According to HSE06 hybrid DFT, the (11-20) surface of SrCaNCl (R3m) (11.2 Å film) has a theoretical band gap Eg of 1.86 eV.